{"formula": "trigonal RbBaYCl6", "sg": "P-31c, #163", "xc": "r²SCAN", "r2SCAN gap without the coupling [eV]": 5.76}
{"formula": "ZrNiBi", "sg": "Pmma", "xc": "r²SCAN+rVV10", "volume [Å³ per atom]": 22}
{"formula": "cubic Cu4ZnIn", "sg": "F-43m, #216", "xc": "r²SCAN", "plasma frequency [eV]": 7.75, "rms Fermi velocity [×10⁵ m/s]": 8.77, "resistivity times mean free path [×10⁻¹⁶ Ω m²]": 7.84}
{"formula": "tetragonal Ca2Pt4CuSn3", "sg": "P-4m2, #115", "xc": "r²SCAN", "resistivity times mean free path along worst axis [×10⁻¹⁶ Ω m²]": 26.3}
{"formula": "cubic HoPd3S4", "sg": "Pm-3n, #223", "xc": "r²SCAN", "absorption of a small sphere in water (400 to 700 nm) [μm²/μm³]": 14, "absorption of a small sphere in water (700 to 1350 nm) [μm²/μm³]": 4.7}
{"formula": "tetragonal PrMnGe", "sg": "P4/nmm, #129", "xc": "r²SCAN", "colour CIELAB (L*)": 75, "colour CIELAB (a*)": 1, "colour CIELAB (b*)": 4, "colour CIELAB (C*)": 4}
{"formula": "tetragonal TlAgMnI4", "sg": "I-4, #82", "xc": "r²SCAN+U+rVV10", "electron density of states mass [m_e]": 0.94, "effective density of conduction states at 300 K [per cm³]": 2.3e+19, "distance to the next conduction band of its spin [eV]": 0.12, "hole mass [m_e]": 4.5, "hole density of states mass [m_e]": 5.1, "effective density of valence states at 300 K [per cm³]": 2.9e+20}
{"formula": "orthorhombic AuSbSe", "sg": "Pmn21, #31", "xc": "r²SCAN+rVV10", "nearest neighbours (Sb–Se) [Å]": 2.60, "nearest neighbours (Au–Se) [Å]": 2.62}
{"formula": "monoclinic C12H12CoO6", "sg": "P21/c, #14", "xc": "r²SCAN+rVV10 shifted to the HSE06 gap", "onset of direct absorption at 1 per μm [eV]": 2.92, "calculated onset above band gap [eV]": 0.04, "onset of direct absorption at 10 per μm [eV]": 3.04, "direct absorption at 589 nm [per μm]": 0.00, "efficiency of an ideal solar cell 0.5 μm thick by direct absorption [%]": 4.3}
{"formula": "Y4IrTeSe2", "sg": "P2/m", "xc": "r²SCAN+rVV10", "mean Bader basin volume (Y) [Å³]": 16.0, "mean Bader basin volume (Ir) [Å³]": 35.8, "mean Bader basin volume (Te) [Å³]": 37.8, "mean Bader basin volume (Se) [Å³]": 33.6}
{"formula": "orthorhombic InNbB2O6", "sg": "Pmn21, #31", "xc": "HSE06", "calculated least direct gap [eV]": 3.26, "calculated band gap with spin-orbit coupling [eV]": 3.25}
{"formula": "orthorhombic RbHg2I", "sg": "Cmcm, #63", "xc": "r²SCAN", "r2SCAN gap without the coupling [eV]": 1.44}